Simulation summary

Crystal & Symmetry & Functional & Formation energy [eV atom⁻¹] \\
\hline
orthorhombic CoBaN$_3$ & Cmcm & DFT (r2SCAN) & -0.40 \\
Sc4Pt9Al24 & P-1 & DFT (r2SCAN) & -0.95 \\